Simulation summary

| compound | symmetry | system | theory | result |
|---|---|---|---|---|
| ZnBeSe2 | P-4m2 | - | r²SCAN+rVV10 | mass density 4.91 g/cm3; signed distance to the hull of all other phases (positive above) 26 meV/atom; cohesive energy 3.60 eV/atom |
| MgSiAs$_2$ | #33 | - | DD-RSH-CAM with spin-orbit coupling | offset of the lowest direct gap above the band gap calculated with DD-RSH-CAM 0.24 eV |
| AuAl$_5$S$_8$ | #216 | temperature: 300 | Boltzmann equation in PET-MAD, on a structure that the potential relaxed and DFT didn't | average κ$_L$ at 300 K (MLIP, BTE) 1.74 W/m·K; BTE-calculated κ$_{latt}$ in the direction of easiest heat flow at 300 K (ML interatomic potential) 1.74 W/m·K; LTC in the most thermally resistive direction at 300 K from the phonon Boltzmann equation with MLIP force constants 1.74 W/m·K; lattice thermal conductivity anisotropy ratio κ$_{max}$/κ$_{min}$ at 300 K (BTE, machine-learned potential) 1.00; κ$_L$,avg (300 K, isotopically pure, BTE, MLIP) 1.75 W/m·K; mean relative phonon linewidth at 300 K (BTE, machine-learning potential) 4.17 % |
| Na3BaCa3 | P-6m2 | (10-13) surface | r2SCAN | surface formation energy 0.4 J/m² |
| CaTh$_4$P$_5$ | #87 | - | r2SCAN | width of the transparency window above the lowest plasmon 0.26 eV; spectral bandwidth of optical hyperbolicity 0.00 eV; C* (CIE L*C*h) 7; CIE L* 60; a* value -5; b* component in CIE L*a*b* color space -5 |
| TlCu$_2$SbSe$_4$ | #152 | - | HSE06 | calculated band gap E$_g$ 0.9 eV |
| MgNbB4 | P6/mmm | - | r2SCAN | mass density 4.71 g/cm3; signed distance to the hull of all other phases (positive above) 11 meV/atom; cohesive energy 6.00 eV/atom; total DOS at the Fermi energy 0.34 per eV per atom |
| Hf$_2$Zr$_5$NbN$_8$ | #71 | - | LDA | spin-fluctuation contribution μ$_s$ to the electron-electron repulsion 0.07 |
| CaLu$_2$O$_4$ | #227 | - | HSEsol | E$_{form}$ -3.5 eV/atom |
| Ni4Be3Si2 | R-3m | - | PBEsol | shear modulus of elasticity 83 GPa; elastic modulus 216 GPa |
| Sc$_3$FeCo$_8$Al$_4$ | #139 | - | PBEsol | mass density 6.47 g/cm3; signed distance to the hull of all other phases (positive above) 30 meV/atom; total DOS at the Fermi energy 0.28 per eV per atom |
| Gd$_2$CoIrB$_4$ | #11 | - | r²SCAN+rVV10 | compression modulus 174 GPa |
| ordered RuGe$_{0.5}$Si$_{0.5}$ | #4 | temperature: 300 | Boltzmann equation in PET-MAD, on a structure that the potential relaxed and DFT didn't | average κ$_L$ at 300 K (MLIP, BTE) 6.55 W/m·K; BTE-calculated κ$_{latt}$ in the direction of easiest heat flow at 300 K (ML interatomic potential) 6.72 W/m·K; LTC in the most thermally resistive direction at 300 K from the phonon Boltzmann equation with MLIP force constants 6.22 W/m·K; lattice thermal conductivity anisotropy ratio κ$_{max}$/κ$_{min}$ at 300 K (BTE, machine-learned potential) 1.08; κ$_L$,avg (300 K, isotopically pure, BTE, MLIP) 6.69 W/m·K; mean relative phonon linewidth at 300 K (BTE, machine-learning potential) 1.20 % |
| V$_2$O$_3$F$_2$ | #12 | - | r²SCAN+U+rVV10 | mass density 3.95 g/cm3; signed distance to the hull of all other phases (positive above) 126 meV/atom |
| Ba$_3$GaN$_3$H$_2$ | #4 | - | r2SCAN | E$_{form}$ -0.7 eV/atom |
| Ba$_2$Nb$_5$V$_3$O$_{12}$ | #65 | - | r²SCAN, from the Fermi surface | average plasma frequency ω$_p$ 2.75 eV |